First-principles data

Formula  Case  Theory  Remark  Result
antipolar o-ZrO2 (100) film (Pbca, freestanding, 6 cation layers thick)  indexed with a = 10.1 Å, b = 5.3 Å, c = 5.1 Å, coverage of 1 NH3 per 27 Å² on each surface  one-shot HSE06 on r2SCAN+rVV10 orbitals and geometries  not checked against measurements; sensitive to the arrangement of H; the k-mesh can miss a band edge  electron affinity (EA) based on the bulk conduction band edge, averaged over the top and bottom surfaces 0.94 eV
antipolar o-HfO2 (100) film (Pbca, freestanding, 6 cation layers thick)  indexed with a = 10.0 Å, b = 5.2 Å, c = 5.0 Å, coverage of 2 HCl per 26 Å² on each surface  r2SCAN+rVV10  not checked against measurements; sensitive to the arrangement of H; the k-mesh can miss a band edge  electron affinity (EA) based on the bulk conduction band edge, averaged over the top and bottom surfaces 3.96 eV
vacuum-separated Hf0.5Zr0.5O2 (101) slab containing 12 cation planes and constructed from the non-centrosymmetric orthorhombic structure (space group Pca2_1)  polarization along the c axis, alternating Hf/Zr layers, OH⁻ added to the positive side and H⁺ to the negative side, 1 of each per 37 Å² surface cell  one-shot HSE06 on r2SCAN+rVV10 orbitals and geometries  not checked against measurements; sensitive to the arrangement of H; the k-mesh can miss a band edge  electron affinity from the bulk CBM at the positive polar surface 1.36 eV; bulk-referenced electron affinity (negative polarization face) 0.94 eV
free-standing rutile (P42/mnm) TiO2(101) slab with 6 cation layers  2×1 supercell, 2 × (NH substituted for O) per 50 Å² cell on each surface  one-shot HSE06 on r2SCAN+rVV10 orbitals and geometries  not checked against measurements; sensitive to the arrangement of H; one-shot gaps come out too wide in this compound; the k-mesh can miss a band edge  electron affinity (EA) based on the bulk conduction band edge, averaged over the top and bottom surfaces 3.48 eV